r²SCAN run on Co3RuSc2 [R-3m, #166] finished: wavenumber of the lowest-lying optical phonon at the Brillouin zone centre (negative if imaginary) = 149.2 1/cm
GGA-PBEsol run on ordered Ba0.5Sr0.5PdZn [P-3m1, #164] (remark: without LO-TO splitting) finished: highest-frequency Γ mode without LO–TO splitting = 181 1/cm